DFT results

Calculations on the Sb(Mg) defect in rock-salt magnesium selenide (Fm-3m, no. 225) (1 in 27) with LDA (remark: doubtful) yield a total magnetic moment per cell of 0.214 μ_B and a largest atomic spin magnetic moment of 0.052 μ_B.